First-principles data

ωB97M-V//ωB97X-D3(BJ) gives the gas-phase reaction Hf(CH3O)3Cp + cyclo[OSiH2OSiH2OSiH2] → Hf(OSiH2OSiH2OSiH2OCH3)(CH3O)2Cp (second reactant: a molecular model of a siloxane ring of three Si; surface modeled: silica) (remark: not checked against measurements; the new group bends back onto the metal, which a surface may not allow; a species has a lower, rearranged form; the bond is only partly broken in the product) a reaction free energy ΔG at 100 °C and 1 bar of 8.9 kJ/mol.